Simulation summary

Formula; Space group; Case; Theory; Remark; Result
Ge2As2Te5; P-3m1, #164; Re dopant on a Ge site, doped with 25% rhenium; r²SCAN0; doubtful: the moment doesn't fit the electron count, so bands are partly filled on this k-mesh; "calculated energy gap between occupied and unoccupied states 0.000 eV; total magnetic moment per cell 1.889 μ_B; maximum spin magnetic moment on a single atom 2.008 μ_B"
BaIrNiAs2; I-4m2; (100) surface, 4.0 Å film; r²SCAN+rVV10; -; density of states N(E) averaged over approximately EF ± 0.2 eV 0.780 states/eV per atom
ZrCu2Ga; Fm-3m; (110) surface, 8.7 Å film; DFT (LDA); -; calculated band gap Eg 0.0 eV
Fe-Co-Al compound Fe2CoAl; Pmmm, #47; -; PBEsol+DMFT; -; "max. long-lived d moment (PM state) 2.250 μ_B; largest instantaneous d-shell magnetic moment 2.560 μ_B"
V-Mo-Ir compound V14MoIr; P4/mmm, #123; neutral vanadium vacancy (site 2 of 5), 32-atom cell, μi = μi(pure element); r²SCAN+SOC; doubtful: it includes the strain energy of another functional's geometry; E_form 2.5 eV
TiNi5Si; P4/mmm; Fe substituting for Ni (12-fold site), 1 in 20; MS-B86bl; -; density of states N(E) averaged over approximately EF ± 0.4 eV 0.445 states/eV per atom
Dy-Cu-Sn compound DyCuSn; P6_3mc, #186; -; DFT-PBEsol; -; volume 21 Å³/atom
Mo-Rh-Co compound Mo2Rh3Co3; P-6m2, #187; Au dopant on a Co site, site fraction 1/9; DFT-r2SCAN; -; energy of substitution 0.5 eV
Ag7Cu2; C2/m; -; HISS; -; volume 16 Å³/atom
vanadium nitride (V3N2); R-3c, #167; (0001) surface plane, thickness t = 9.4 Å; PBEsol+DMFT; -; "max. long-lived d moment (PM state) 0.376 μ_B; largest instantaneous d-shell magnetic moment 1.806 μ_B; ratio of the quasiparticle effective mass to the band mass 1.386"
indium tin selenide (InSn2Se4); I-42d, #122; -; DFT-PBEsol; -; density of states N(E) averaged over approximately EF ± 0.4 eV 0.264 states/eV per atom
potassium mercury sulfide (KHgS); C2/m, #12; -; r²SCAN+rVV10; doubtful: it includes the strain energy of another functional's geometry; enthalpy of formation -0.8 eV atom⁻¹
InGa3TeSe3; Cm; -; r²SCAN+D4; -; volume 28 Å³/atom
calcium lanthanum thorium nitride (CaLa2ThN4); I4/mmm, #139; Ce dopant on a Th site, site fraction 1/4; PET-OMat-S (machine-learned potential); -; energy of substitution 0.5 eV
W-Ir-Co compound W2IrCo; P4/mmm, #123; neutral Ir-on-Co antisite defect, 32-atom cell, μi = μi(pure element); BEEF-vdW; -; E_form -0.6 eV
copper cadmium indium selenide (Cu2CdIn2Se5); Cm, #8; (010) surface plane, thickness t = 8.3 Å; DFT-HSE06; -; conduction band minimum below the vacuum level 4.2 eV
Ruddlesden–Popper Sr3Ti2O7; I4/mmm, #139; Hf dopant on a Sr site (9-fold site), doped with 8.33% hafnium; DFT-r2SCAN; doubtful: the moment doesn't fit the electron count, so bands are partly filled on this k-mesh; "total magnetic moment per cell 1.556 μ_B; maximum spin magnetic moment on a single atom 0.207 μ_B"
barium gallium silicide (Ba3Ga2Si2); C2/m, #12; Ge dopant on a Si site, site fraction 1/10; HISS; -; density of states N(E) averaged over approximately EF ± 0.4 eV 0.293 states/eV per atom
lithium manganese antimonide (LiMnSb); P4/nmm, #129; Se dopant on a Sb site, site fraction 1/8; PBEsol+DMFT; -; "max. long-lived d moment (PM state) 4.716 μ_B; largest instantaneous d-shell magnetic moment 4.747 μ_B"
La2Pd2Pt4Ga; C2; -; DFT-r2SCAN; -; volume 19 Å³/atom
TiMo3Se8; Pmm2; P substituting for Se (site 3 of 4), 1 in 16; rVV10; -; density of states N(E) averaged over approximately EF ± 0.4 eV 0.515 states/eV per atom
copper cobalt tin sulphide (Cu2CoSnS4); I-42m, #121; Pb dopant on a Cu site, site fraction 1/8; vdW-DF-cx; -; calculated energy gap between occupied and unoccupied states 0.000 eV
TiCu2Ga; Fm-3m; (110) surface, 4.2 Å film; DFT-HSE06; doubtful: it includes the strain energy of another functional's geometry; surface energy 1.6 J/m^2
CuHf2Bi3; P-4m2; As substituting for Bi (8-fold site), 1 in 12; DFT-HSE06; -; energy of substitution -0.8 eV